Calculated properties

compound	space group	system	functional	result	lab value
Mn2Ni	Pnma, orthorhombic	-	r2SCAN	shear modulus G 58 GPa; elastic modulus 149 GPa	-
TlPt2S3	P-3m1, trigonal	-	r2SCAN	r2SCAN phonon thermal conductivity in the a direction at room temperature from Boltzmann transport theory 3.11 W m⁻¹ K⁻¹; κ_lat,b (300 K, BTE, r2SCAN) 3.11 W m⁻¹ K⁻¹; κ_L along c at room temperature (r2SCAN-BTE) 0.36 W m⁻¹ K⁻¹; thermal-conductivity-weighted median phonon mean free path at room temperature from r2SCAN BTE calculations 18.0 nm; κ_L (avg., isotopically pure, 300 K, r2SCAN-BTE) 2.23 W m⁻¹ K⁻¹; four-phonon contribution to the total scattering rate of heat-carrying phonons at room temperature (BTE, r2SCAN) 11.2 %	-
ZnBe2Se3	Cc	-	r2SCAN	r2SCAN phonon thermal conductivity in the a direction at room temperature from Boltzmann transport theory 20.16 W m⁻¹ K⁻¹; κ_lat,b (300 K, BTE, r2SCAN) 17.58 W m⁻¹ K⁻¹; κ_L along c at room temperature (r2SCAN-BTE) 20.32 W m⁻¹ K⁻¹; thermal-conductivity-weighted median phonon mean free path at room temperature from r2SCAN BTE calculations 203.4 nm; κ_L (avg., isotopically pure, 300 K, r2SCAN-BTE) 20.97 W m⁻¹ K⁻¹; four-phonon contribution to the total scattering rate of heat-carrying phonons at room temperature (BTE, r2SCAN) 5.9 %	-
zincblende MgTe	-	temperature: 600, bands: hse06, carriers: electrons, doping: 19	r2SCAN's bands fitted to HSE06's (with spin-orbit coupling)	band gap used in the calculation (HSE06 with spin-orbit coupling) 2.99 eV	-
InV2O5	Cmcm, orthorhombic	-	r2SCAN	average volume per atom 12.1 Å3/atom	-
CaZnSeS	P3m1, trigonal	-	r2SCAN	density 3.34 g/cc; E_compound − E_competing phases 219 meV per atom; cohesion energy 3.70 eV per atom	-
K2CeMnO4	P2/m, monoclinic	-	r2SCAN+U	magnetic moment per atom 0.00 μB per atom	-
Ti2Sn3O10	Cmm2	-	DD-RSH-CAM with spin-orbit coupling	calculated smallest vertical gap relative to the band gap E_g, both from DD-RSH-CAM 0.00 eV	-
Ba2SiTe4	P21/m, monoclinic	-	r2SCAN+rVV10	density 5.20 g/cc; E_compound − E_competing phases 3 meV per atom; cohesion energy 4.04 eV per atom	density 5.2 g/cm³ (monoclinic, calculated from lattice parameters, X-ray)
Tl3GaF6	Fm-3m	-	r2SCAN+rVV10	formation energy -2.35 eV per atom	-
Ca3Mn2WO9	P21/c, monoclinic	-	r2SCAN+U	shear modulus G 70 GPa; elastic modulus 183 GPa	-
Zr4C3N	R-3m, rhombohedral	spin-orbit: if heavy	r2SCAN	r2SCAN resistivity of a square wire of width 8 nm at room temperature, including any spin-orbit correction 33.7 μΩ cm	-
As2Te3	Pnma, orthorhombic	-	HSE06+D3	calculated minimum vertical gap between the valence and conduction bands 0.66 eV; density 6.53 g/cc; E_compound − E_competing phases 61 meV per atom	As2Te3 (C2/m): band gap 1.0 eV (298 K), density 6 g/cm³ (300 K)
Tm2Cr2C3	C2/m, monoclinic	-	r2SCAN	average volume per atom 12.9 Å3/atom	-
InAl2P3	Cmc21, orthorhombic	temperature: 300	r2SCAN	κ_L along c at room temperature (r2SCAN-BTE) 27.95 W m⁻¹ K⁻¹	-
LaAuO3	Pbcm, orthorhombic	-	r2SCAN	magnetic moment per atom 0.00 μB per atom	-
β-Ta2N	-	-	Eliashberg theory (on r2SCAN's linear response, with PBEsol's spin-orbit correction)	λ × mean-squared phonon energy from r2SCAN (SOC correction included, if any) 273 meV²; ω_log (r2SCAN, with any SOC correction) 16.6 meV	-
BaMnPF	P4/nmm, tetragonal	-	HSE06 with independent particles, at long wavelengths	static-limit birefringence Δn(0) at the HSE06 independent-particle level 0.238; long-wavelength refractive index (HSE06-IPA) 2.45	-
SrZn2Sb2	P-3m1, trigonal	-	r2SCAN	density 5.64 g/cc; E_compound − E_competing phases -41 meV per atom; cohesion energy 2.57 eV per atom; N(E_F) 0.01 per eV per atom	-
ordered In0.75Ga0.25As	P-43m, cubic	-	r2SCAN+rVV10	average volume per atom 28.7 Å3/atom	-
Heusler Co2FeIn	Fm-3m, cubic	-	r2SCAN	shear modulus G 74 GPa; elastic modulus 194 GPa	-
zincblende CdSe	-	-	r2SCAN	electron-phonon coupling strength calculated with r2SCAN at a hole concentration of 0.1 per atom 0.20; r2SCAN ω_ln for hole doping of 0.1 per atom 6.3 meV; T_c (anisotropic, r2SCAN, 0.1 holes/atom) 0.0 K; r2SCAN superconducting transition temperature at a doping of 0.1 holes per atom 0.0 K	-
Sc7Ge2Te2	Imm2	-	r2SCAN	magnetic moment per atom 0.00 μB per atom	-
Dy2Hg3 (110)	I4/mmm, tetragonal	-	r2SCAN	surface energy per unit area 0.77 J m⁻²	-